Calculated properties

crystal, case, theory, remark, result
gas-phase dissociative ionization e⁻ + ZnEt(vinyl) → ZnEt⁺ + C2H3 + 2 e⁻, -, ωB97M-V//ωB97X-D3(BJ), not checked against measurements, 0 K thermochemical threshold energy 10.39 eV
bare m-ZrO2(-111) surface, "N atom (in C2H6N; bonded to 2 C, and to 2 Zr of the surface) of the adsorbed product of the step SiMe3(NMe2) → SiMe3* + NMe2*, coverage = 0.75/nm2", r2SCAN on r2SCAN+rVV10 geometries, the product may have lower forms, "atoms-in-molecules (AIM) charge on N in the ground state -1.25 e; final-state Bader charge of N, including the core-hole charge -1.20 e; increase in the adsorbate's Bader electron population with the core hole (an overestimate of the charge transfer) 0.31"